Crystal & Case & Method & Remark & Highest occupied electronic level measured from that of the polar Pca2_1 film, with energies lined up at the anions [eV] & Conduction band minimum relative to that of the polar Pca21 film (aligned at the anions) [eV] \\
\hline
Sc-doped m-Hf0.5Zr0.5O2 (P21/c), 12.5 cat% Sc, with 3.12% compensating O vacancies & epitaxial constraint: polar phase (111), biaxial strain +2%, orientation of lowest energy for this phase, 1 SQS, Hf14Zr14Sc4O62 & HSE06 on r2SCAN+rVV10 geometries & not checked against measurements; the polar phase is strongly distorted & -0.18 & -0.29 \\
ZrO2:La,Ta (6.25 and 6.25 cat%, respectively) in the monoclinic P21/c phase & epitaxial constraint: polar phase (001), biaxial strain -2%, orientation of lowest energy for this phase, 1 SQS, Zr28La2Ta2O64 & HSE06 on r2SCAN+rVV10 geometries & not checked against measurements & -0.05 & -0.15 \\
polar orthorhombic (Pca21) Hf0.5Zr0.5O2 with Sn on 6.25% of the cation sites & clamped to the polar phase's (001) plane at 0% biaxial strain, in its own lowest orientation, one quasi-random Hf15Zr15Sn2O64 cell & HSE06 on r2SCAN+rVV10 geometries & not checked against measurements & 0.00 & 0.00 \\